HSE06 on r2SCAN geometries run on amorphous InGaZnO4, O atom (neighbours Ga at 1.83 Å (which has 3 O), Zn at 1.96 Å (4 O), In at 2.02 Å (5 O); 3.1 Å from the defect) at an O vacancy (charge +1; the missing O was bonded to 1 In, 1 Ga and 1 Zn; nearest metals Ga at 1.9 Å, Zn at 2.3 Å, In at 2.5 Å, Zn at 3.2 Å and In at 3.4 Å) (remark: a learned potential made the glass; it may ionize in a larger cell; this form is never the stable one in HSE06) finished: net s spin on the atom (in its PAW sphere) = 0.007 electrons, net p spin on the atom (in its PAW sphere) = 0.024 electrons